TASK on r2SCAN geometries run on In-doped MgZnO₂ (Pmc2₁) with 3.12% of the Mg sites replaced by In (6.6×10²⁰ cm⁻³), ordered alloy, periodic array of neutral dopants, at the undoped r2SCAN lattice, no spin-orbit coupling (remark: the same calculation in HSE06 missed its lab check) finished: m_opt,a of the pristine host under rigid-band electron doping to the same carrier concentration = 0.446 mₑ, b-axis optical mass m*_opt (undoped host, rigid bands, same electron concentration) = 0.473 mₑ, m*_opt ∥ c (undoped host, rigid bands, same n) = 0.458 mₑ
DFT (r2SCAN) run on substitutionally Ce-doped MgZnO₂ (Pmc21, 12.5% of Mg sites, 2.6×10²¹ cm⁻³), ordered alloy, periodic array of neutral dopants, at the undoped r2SCAN lattice, no spin-orbit coupling (remark: the same calculation in HSE06 missed its lab check) finished: m_opt,a of the pristine host under rigid-band electron doping to the same carrier concentration = 0.591 mₑ, b-axis optical mass m*_opt (undoped host, rigid bands, same electron concentration) = 0.612 mₑ, m*_opt ∥ c (undoped host, rigid bands, same n) = 0.599 mₑ
LAK on r2SCAN geometries run on MgZnO2 (Pmc21) with Si on 3.12% of the Zn sites (6.6×10²⁰ cm⁻³), ordered alloy, periodic array of neutral dopants, at the undoped r2SCAN lattice, no spin-orbit coupling (remark: the same calculation in HSE06 missed its lab check) finished: m_opt,a of the pristine host under rigid-band electron doping to the same carrier concentration = 0.496 mₑ, b-axis optical mass m*_opt (undoped host, rigid bands, same electron concentration) = 0.514 mₑ, m*_opt ∥ c (undoped host, rigid bands, same n) = 0.505 mₑ
TASK on r2SCAN geometries run on P-substituted beta-Ga₂O₃ (C2/m, Ga-site fraction 1.67%, dopant concentration 6.3×10²⁰ cm⁻³), periodic array of neutral dopants, site beside 4 O, at the undoped r2SCAN lattice, site symmetry m, no spin-orbit coupling (remark: the same calculation in HSE06 missed its lab check) finished: m_opt,a of the pristine host under rigid-band electron doping to the same carrier concentration = 0.488 mₑ, b-axis optical mass m*_opt (undoped host, rigid bands, same electron concentration) = 0.459 mₑ, conductivity effective mass normal to a and b for the undoped host with rigid bands filled to the same electron concentration = 0.455 mₑ